Computed values

uncovered (110) face of molybdenum, surface Mo atom (bonded to 10 Mo, and to 2 C and O of the adsorbate; 0.1 Å above the adsorbate-free surface's top heavy atom) beside intact adsorbed Ru(acac)3, coverage 0.65 per nm² by PBEsol ΔSCF on r2SCAN+rVV10 geometries (remark: its lab check passed, but had no case like this; partly dissociated, with a bond stretched by over 18%; at best metastable, as a reacted form is lower) → Mo 3d5/2 binding energy (referenced to the Fermi level, calibrated to one measured line) 227.83 eV, Mo 3d5/2 chemical shift referenced to the substrate's own Mo 3d5/2 line -0.07 eV